Simulation summary

Within hybrid DFT (HSE06), Cs2SnBr6 (Fm-3m) is found to have a net magnetic moment μ of 0.00 Bohr magnetons per atom.